Simulation summary

* Mg2CrN3 [C2/c, No. 15]: HSE06 maximum site-projected spin moment 1.030 μ_B